DFT results

[HSE06-D3(BJ)//r²SCAN+rVV10] amorphous Al₂O₃ with 7.2×10¹⁴ OH/cm², reaction O-[C3H9Si]* + MoOF4 → O-MoOF3* + [C3H9Si]F at a full inhibitor layer of (dimethylamino)trimethylsilane (bound by SiMe3(NMe2) + H* → SiC3H9* + C2H7N; 2.7 per nm²), less one molecule per cell,, 1.11 nm² cell (remark: not checked against measurements; an unconfirmed saddle; one patch of a glass that a learned potential made; the slab has a lower form): apparent barrier (transition state vs. separated reactants) = -0.34 eV, activation energy from the adsorbed state = 1.13 eV